formula & symmetry & system & method & result \\
\hline
rhombohedral CdZr$_{2}$N & R3m & - & r²SCAN & DOS near E$_{F}$ (about ±0.2 eV) 0.462 states/eV per atom; avg. Fermi velocity v$_{F}$ 3.995 10⁵ m/s; orientationally averaged unscreened plasma frequency 3.784 eV; in-plane Drude plasma frequency 4.109 eV; ω$_{p}$ ∥ c 3.033 eV; ρ$_{0λ}$ averaged over transport directions 16.54 10⁻¹⁶ Ω m² \\
hexagonal AlYZn$_{4}$ & P6/mmm & - & AM05 & DOS near E$_{F}$ (about ±0.2 eV) 0.303 states/eV per atom \\
trigonal Ga$_{2}$AlPN$_{2}$ & P3m1 & - & mTASK & DOS near E$_{F}$ (about ±0.2 eV) 0.046 states/eV per atom \\
orthorhombic Ta$_{3}$HfC$_{4}$ & Pmmm & lattice parameters set to Ta$_{3}$TiC$_{4}$ values & HSE & DOS near E$_{F}$ (about ±0.2 eV) 0.250 states/eV per atom \\
LaZnSi & P-6m2 & - & r2SCAN-L & DOS near E$_{F}$ (about ±0.2 eV) 0.719 states/eV per atom; avg. Fermi velocity v$_{F}$ 3.166 10⁵ m/s \\
hexagonal Y$_{3}$AgZn$_{3}$Si$_{2}$ & P$\bar{6}$2m & - & GGA-PBEsol & DOS near E$_{F}$ (about ±0.2 eV) 0.274 states/eV per atom; G$_{VRH}$ 59.94 GPa; E$_{Hill}$ 148.4 GPa; elastic tensor component C$_{11}$ 152.9 GPa; elastic tensor component C$_{12}$ 45.78 GPa; elastic tensor component C$_{13}$ 73.50 GPa \\
tetragonal Cr$_{3}$MnSn$_{2}$ & P4mm & - & LDA & DOS near E$_{F}$ (about ±0.2 eV) 1.001 states/eV per atom \\
Sb3Ga2N4As & R3m & - & r²SCAN & DOS near E$_{F}$ (about ±0.2 eV) 0.238 states/eV per atom \\